DFT results

Q: What does GGA-PBEsol give for monoclinic ordered In₀.₅Al₀.₅As₀.₇₅Sb₀.₂₅ (Pm) (remark: doubtful)?
A: The Debye temperature from elastic wave velocities is 265.9 K.

Task: estimate the GGA-PBEsol result for ThCr2Si2-type As₂LaNi₂ (1 0 1) (3.8 Å thick).
Answer: calculated energy gap 0.0 eV

Task: estimate the GGA-PBEsol result for cubic GdPt₃ (1 1 1) (Pm-3m) (7.1 Å thick).
Answer: mean nearest-neighbor separation 2.841 angstrom, slab thickness between the outermost nuclei 5.034 angstrom and closest atom–atom distance 2.826 angstrom

Q: What does HSE06@PBE give for 1T-S₂Sn?
A: The calculated largest gap near E_F is 2.153 eV and the calculated gap between the highest occupied and lowest unoccupied levels is 2.153 eV.
When it is measured, the band gap is 2.3 eV (hexagonal).